{"compound": "Co occupying the Al sublattice at the Σ9 (221)[1-10] symmetric tilt boundary of CsCl-structured RuAl", "system": "GB solute coverage = 1.25 atoms nm⁻²", "method": "DFT (PBEsol)", "remark": "not checked against measurements", "segregation energy at the most favorable site relative to the corresponding bulk RuAl site, negative if segregating [eV]": -0.54}